DFT results

## Al2O3 (amorphous, 7.2 surface OH per nm²), Cl atom (in Cl2Si; bonded to Si; one of 2 alike) of reacted SiCl2 (turned into Cl2HOSi (with OH from the slab, on Al)), at a coverage of 0.90/nm²
PBEsol ΔSCF on r2SCAN+rVV10 geometries results
remark: not checked against measurements; one small patch, and a learned potential made the glass; the surface is metastable, as it has a lower form; other products may be lower
core-level Cl 2p3/2 binding-energy shift (relative to Cl bonded to Si in gaseous SiCl2): -1.98 eV

## substrate-free alpha-Al2O3 film (R-3c corundum) with (0001) orientation and 7 layers of cations, indexed on a 4.8 × 4.8 × 13.0 Å cell, 2×2 cell, bare, doped with 1 Y for Al per 78 Å² cell, dopants in the middle layers
LDA on r2SCAN+rVV10 geometries results
remark: not checked against measurements
solution energy (taking up bixbyite Y2O3 and giving off corundum): 2.264 eV per Y
magnitude of the change on doping in the vacuum-level step: 0.36 eV